{"compound": "FeSc2S4 (111) surface", "space_group": "Fd-3m", "system": "outermost layer half a plane of Sc, subsurface Fe", "method": "r2SCAN", "surface formation energy [J/m²]": 0.73}
{"compound": "CuTi(PO4)2", "space_group": "P21/m", "system": "(10-1) surface, ending in 2 O over O", "method": "r2SCAN", "surface formation energy [J/m²]": 0.53}
{"compound": "CaNi2Ge2 (001) surface", "space_group": "I4/mmm", "system": "outermost layer half a plane of Ca, subsurface Ge", "method": "r2SCAN", "surface formation energy [J/m²]": 1.22}
{"compound": "EuCuTeF (101) surface", "space_group": "P4/nmm", "system": "outermost layer Te, subsurface CuF", "method": "r2SCAN", "surface formation energy [J/m²]": 0.51}
{"compound": "C2H6CdO6 (010) surface", "space_group": "P21/c", "system": "outermost layer HO, subsurface O", "method": "r²SCAN+rVV10", "surface formation energy [J/m²]": 0.36}
{"compound": "Rb2Pd3Se4 (001) surface", "space_group": "Fddd", "system": "outermost layer Rb, subsurface 2 Se", "method": "r²SCAN+rVV10", "surface formation energy [J/m²]": 0.19}
{"compound": "C8H10K2N2Zn (010) surface", "space_group": "C2/c", "system": "outermost layer 2 H, subsurface half a plane of H and 2 C", "method": "r²SCAN+rVV10", "surface formation energy [J/m²]": 0.17}
{"compound": "MgSc2S4 thiospinel (110) surface", "system": "outermost layer half a plane of S, subsurface half a plane of Sc, half a plane of S and MgScS2", "method": "r2SCAN", "surface formation energy [J/m²]": 0.96}
{"compound": "ScHfN2", "space_group": "R-3m", "system": "(10-11) surface, ending in half a plane of Sc over N", "method": "r2SCAN", "surface formation energy [J/m²]": 2.57}
{"compound": "Sc3IrGa2", "space_group": "P4/mmm", "system": "(101) surface, ending in ScGa over ScIr", "method": "r2SCAN", "surface formation energy [J/m²]": 1.54}
{"compound": "La4Cu3MoO12 (100) surface", "space_group": "P21/m", "system": "outermost layer 4 O, subsurface 2 Cu", "method": "r2SCAN", "surface formation energy [J/m²]": 0.62}
{"compound": "Y5Tl3 (10-11) surface", "space_group": "P63/mcm", "system": "outermost layer Y, subsurface YTl", "method": "r2SCAN", "surface formation energy [J/m²]": 1.12}